Simulation summary

According to r²SCAN ΔSCF, an In atom (neighbours O at 2.03, 2.13, 2.17 and 2.21 Å; H at 1.78 Å; nearest metal Zn at 3.01 Å; 1.78 Å from the defect) at an O vacancy holding one H (charge +1; as H on metal; the missing O was bonded to 3 In; nearest metals In at 2.0 Å, In at 2.1 Å, In at 2.3 Å, Zn at 3.1 Å and In at 3.1 Å) in a-InGaZnO4 (remark: not checked against measurements; a learned potential made the glass; without the cell's charged background, about 0.2 eV higher per unit of positive charge) has an In 3d core-level binding energy shift relative to the In average in the defect-free film of 0.04 eV.